DFT results

With hybrid DFT (HSE06), we obtain for a Si vacancy with added 3 H near the interface of SiO2 on Si(001) (model 3) (3.4 Å into the Si from interface 1) (remark: one site in one model; includes a wider rearrangement of the stack; not checked against measurements) an EB (positive = exothermic binding) from 3 atomic H, same charge -1 on both sides of the reaction of 8.75 eV and a binding energy (positive if bound) relative to 3 free H atoms (Fermi level at the CBM of Si) of 8.75 eV. With DFT (r2SCAN), we obtain for In vacancy decorated with 3 H atoms near the amorphous Al₂O₃/amorphous In₃GaZn₂O₈ interface (depth in a-In₃GaZn₂O₈ = 2.3 Å, relative to interface 1) (remark: one site in one model; not checked against measurements) an EB (positive = exothermic binding) from 3 atomic H, same charge 0 on both sides of the reaction of 13.58 eV and a binding energy against dissociation into 3 free H atoms (positive = bound), at EF = EV + Eg/2 of amorphous In₃GaZn₂O₈ of 13.58 eV. With hybrid DFT (HSE06), we obtain for an In vacancy with added 3 H near the interface of amorphous Al2O3 on bixbyite In2O3(001) (3.7 Å into the bixbyite In2O3 from interface 1) (remark: one site in one model; not checked against measurements) an EB (positive = exothermic binding) from 3 atomic H, same charge +1 on both sides of the reaction of 14.54 eV, an EB (positive = exothermic binding) from 3 atomic H, same charge 0 on both sides of the reaction of 14.85 eV, a binding energy (positive if bound) relative to 3 free H atoms (Fermi level at the VBM of bixbyite In2O3) of 14.54 eV, a binding energy (positive if bound) relative to 3 free H atoms (Fermi level at mid-gap of bixbyite In2O3) of 14.85 eV and a binding energy (positive if bound) relative to 3 free H atoms (Fermi level at the CBM of bixbyite In2O3) of 12.50 eV. With HISS, we obtain for a Ga vacancy with added 3 H near the interface of amorphous SiO2 on amorphous InGaZnO4 (model 2) (2.4 Å into the amorphous InGaZnO4 from interface 1) (remark: one site in one model; includes a wider rearrangement of the stack; not checked against measurements) an EB (positive = exothermic binding) from 3 atomic H, same charge +1 on both sides of the reaction of 11.31 eV and a binding energy against dissociation into 3 free H atoms (positive = bound), at EF = EV + Eg/2 of amorphous InGaZnO₄ of 12.84 eV. Calculations on a Ga vacancy containing 3 extra H near the interface of an amorphous Al₂O₃ film on amorphous InGaZnO₄ (depth in a-InGaZnO₄ = 0.4 Å, relative to interface 1) with DFT (r2SCAN) (remark: one site in one model; the defect moves or rebonds away from this site; includes a wider rearrangement of the stack; not checked against measurements) yield an EB (positive = exothermic binding) from 3 atomic H, same charge +3 on both sides of the reaction of 13.13 eV.